1. In2AsP (P-4m2, #115), H interstitial: the study of a defect in HSE06 (with r2SCAN+rVV10's lattice and size correction) HSE06 defect formation energy of interstitial hydrogen in the +1 charge state (Fermi level at the VBM, H2 gas reservoir) 0.83 eV
2. AgHg2AlSe4 (I-42m, #121), H interstitial: the study of a defect in HSE06 (with r2SCAN+rVV10's lattice and size correction) HSE06 defect formation energy of interstitial hydrogen in the +1 charge state (Fermi level at the VBM, H2 gas reservoir) 0.35 eV
3. ZnIn2SnSb4 (I-42m, #121), H interstitial: the study of a defect in HSE06 (with r2SCAN's lattice and size correction) HSE06 defect formation energy of interstitial hydrogen in the +1 charge state (Fermi level at the VBM, H2 gas reservoir) 1.17 eV
4. BiCd2AlO6 (P21/c, #14), H interstitial: the study of a defect in HSE06 (in r2SCAN+rVV10's lattice) HSE06 defect formation energy of interstitial hydrogen in the +1 charge state (Fermi level at the VBM, H2 gas reservoir) -1.74 eV
5. HgCdTeS (R3m, #160), H interstitial: the study of a defect in HSE06 (with r2SCAN+rVV10's lattice and size correction) HSE06 defect formation energy of interstitial hydrogen in the +1 charge state (Fermi level at the VBM, H2 gas reservoir) 0.82 eV